Computed values

Dy2O3(110) (Ia-3) on top of MgSc2S4(110) (Fd-3m) by r²SCAN+rVV10 => work of separation 1.25 J/m², shortest distance across 1.89 Å, interface dipole -1.33 eV
P63mc CdSe(0001)B on F-43m GaSb(111)A by r²SCAN+rVV10 => work of separation 1.23 J/m², shortest distance across 2.52 Å, interface dipole -0.12 eV
Al(111) on a HfC(001) (rock salt structure) substrate by r²SCAN+rVV10 => work of separation 2.12 J/m², work of adhesion (at most twice the metal's surface energy) 2.06 J/m², contact angle 0 degrees, spacing 2.33 Å
Mg on Ge(110) by r²SCAN => interface energy 0.20 J/m²
PbTiO3(100) (P4mm) on top of SbI3(01-12) (R-3) by r²SCAN+rVV10 => work of separation 0.27 J/m², shortest distance across 3.08 Å, interface dipole 0.36 eV
Bi2Al4O9(010) (Pbam) grown on ScPdSb(110) (F-43m) by r²SCAN+rVV10 with HSE06 band edges => valence offset (film less substrate) -2.54 eV, conduction offset (film less substrate) 0.92 eV
NbN(100) (Fm-3m) on top of Pd3B(001) (Pnma) by r²SCAN+rVV10 => work of separation 2.25 J/m², shortest distance across 2.27 Å, contact potential -1.76 eV
SrTiO3(100) (Pm-3m) grown on RuP2(101) (Pnnm) by r²SCAN+rVV10 with HSE06 band edges => valence offset (film less substrate) -2.36 eV, conduction offset (film less substrate) -0.07 eV
InSb/CdSe1−xTex (x = 0.6875) heterostructure (substrate: InSb(110)) by HSE06 + spin-orbit coupling => hole barrier from the first layer into the second 0.786 eV, theoretical first layer's gap 0.077 eV, theoretical second layer's gap 0.981 eV
Pt2B(10-10) (P63/mmc) on top of Rb2SnCl6(111) (Fm-3m) by r²SCAN+rVV10 => shortest distance across 3.10 Å, interface dipole 0.75 eV
NiAl(110) on PtCoO2(01−12) (delafossite structure) by r²SCAN+rVV10 => spacing 1.74 Å
K3P(10-10) (P63/mmc) grown on As2Te3(100) (C2/m) by r²SCAN+rVV10 with HSE06 band edges => valence offset (film less substrate) 0.37 eV, conduction offset (film less substrate) 0.58 eV